Simulation summary

| compound | system | method | remark | ¹⁷O quadrupole coupling constant (C_Q) [MHz] |
|---|---|---|---|---|
| InGaZnO4 (amorphous) | O atom (bonded to 1 In, 1 Ga and 1 Zn at 1.80 to 2.07 Å), undefected host, quenched structure no. 8 | HSE06 on r2SCAN geometries | such values missed their lab check; a learned potential made the glass | 5.67 |